Computed values

PbMgLi2Se4 (I-4, #82) by r²SCAN => volume per atom 27 Å³ per atom
Al4InP4Sb (R3m, #160) by DFT-LDA => formation energy from the elements -0.4 eV atom⁻¹
HfNbCAl (P6_3mc, #186) by HISS => electronic density of states near the Fermi level (within about 0.2 eV) 0.250 states/eV per atom
MgIr3 (Imm2) by r²SCAN => electronic density of states near the Fermi level (within about 0.2 eV) 0.445 states/eV per atom, mean Fermi velocity ⟨vF⟩ 5.830 10⁵ m/s
MoY2O6 (I-42m, #121) by GGA-PBEsol => formation energy from the elements -3.0 eV atom⁻¹
NiGa2S4 (C2/m), -4.5% uniaxial strain along [010], other dimensions held by HSE => magnetization M 0.0 μB per atom
Ni3Sn (P63/mmc), -0.8% biaxial strain in the (0001) plane by PBEsol+DMFT => largest persistent d-electron local moment in the paramagnet 0.092 μ_B, largest unscreened (instantaneous) d-shell local moment 0.982 μ_B, quasiparticle mass enhancement factor m*/mb 1.500
L12 Pd3Pt, -3% (001) biaxial strain by optB86b-vdW (remark: doubtful) => mean Fermi velocity ⟨vF⟩ 2.599 10⁵ m/s